{"compound": "sodium tin sulfide (Na6SnS4)", "space_group": "P63mc", "method": "PET-OMat-S (machine-learned potential)", "E_f [eV atom⁻¹]": -0.88}
{"compound": "intermetallic Fe3Mn2", "space_group": "I4/mmm", "method": "WC", "remark": "doubtful: it includes the strain energy of another functional's geometry", "E_f [eV atom⁻¹]": 0.05}
{"compound": "W2TaSe6", "space_group": "Cm", "method": "mBEEF", "remark": "doubtful: it includes the strain energy of another functional's geometry", "E_f [eV atom⁻¹]": -0.54}
{"compound": "intermetallic V7Pt", "space_group": "I4/mmm", "method": "MACE-MPA-0 (machine-learned potential)", "E_f [eV atom⁻¹]": -0.21}
{"compound": "intermetallic Au3Cu2", "space_group": "R-3m", "method": "vdW-DF3-opt1", "remark": "doubtful: it includes the strain energy of another functional's geometry", "E_f [eV atom⁻¹]": 0.02}
{"compound": "intermetallic Ta3PdPt2", "space_group": "P4/mmm", "method": "RPA@r²SCAN", "E_f [eV atom⁻¹]": -0.54}
{"compound": "Si3O4", "space_group": "Pbam", "method": "MACE-MPA-0 (machine-learned potential)", "E_f [eV atom⁻¹]": -1.93}
{"compound": "niobium chromium aluminum silicide (Nb3CrAl2Si2)", "space_group": "P3m1", "method": "HSE06", "E_f [eV atom⁻¹]": 0.03}
{"compound": "Sn6H16O4P2", "space_group": "P-1", "method": "GAM", "remark": "doubtful: it includes the strain energy of another functional's geometry", "E_f [eV atom⁻¹]": -0.16}
{"compound": "strontium aluminum oxide (Sr3Al2O6)", "space_group": "I4/mmm", "method": "r2SCAN", "E_f [eV atom⁻¹]": -3.22, "lab value": "Sr3Al2O6 (Pa-3): formation enthalpy = -844.79 kcal/mol (298 K)"}
{"compound": "La2CdZnP2O2", "space_group": "P-4m2", "method": "BEEF-vdW", "E_f [eV atom⁻¹]": -1.86}
{"compound": "intermetallic Hf4Ta4MnRu7", "space_group": "P-43m", "method": "AM05", "remark": "doubtful: it includes the strain energy of another functional's geometry", "E_f [eV atom⁻¹]": -0.50}
{"compound": "hafnium titanium sulfide (Hf3TiS8)", "space_group": "R-3m", "method": "BEEF-vdW", "E_f [eV atom⁻¹]": -1.56}
{"compound": "vanadium germanide (V8Ge)", "space_group": "I4/mmm", "method": "BEEF-vdW", "E_f [eV atom⁻¹]": -0.10}
{"compound": "Sc3YSe3S3", "space_group": "R3", "method": "PBEsol", "E_f [eV atom⁻¹]": -1.86}
{"compound": "intermetallic NbVIr10", "space_group": "C2/m", "method": "r²SCAN+SOC", "remark": "doubtful: it includes the strain energy of another functional's geometry", "E_f [eV atom⁻¹]": -0.37}
{"compound": "SrPtNi4", "space_group": "P-6m2", "method": "LDA", "remark": "doubtful: it includes the strain energy of another functional's geometry", "E_f [eV atom⁻¹]": -0.11}
{"compound": "intermetallic W2Co3Al", "space_group": "P4/mmm", "method": "PBEsol", "E_f [eV atom⁻¹]": -0.21}
{"compound": "Lu2C", "space_group": "P-3m1", "method": "PBEsol", "E_f [eV atom⁻¹]": -0.34}
{"compound": "strontium sulfide (SrS3)", "space_group": "P-421m", "method": "PBEsol", "E_f [eV atom⁻¹]": -1.10}
{"compound": "RhAl2", "space_group": "Fm-3m", "method": "rMS-RPBEl", "E_f [eV atom⁻¹]": -0.68}
{"compound": "barium iridium platinum oxide (Ba2IrPtO6)", "space_group": "Fm-3m", "method": "MS0", "E_f [eV atom⁻¹]": -1.50}
{"compound": "iron nickel antimonide (FeNi6Sb)", "space_group": "P4/mmm", "method": "PBEsol", "E_f [eV atom⁻¹]": -0.12}
{"compound": "cobalt platinum nickel silicide (CoPtNi6Si8)", "space_group": "Pm", "method": "LDA", "remark": "doubtful: it includes the strain energy of another functional's geometry", "E_f [eV atom⁻¹]": -0.63}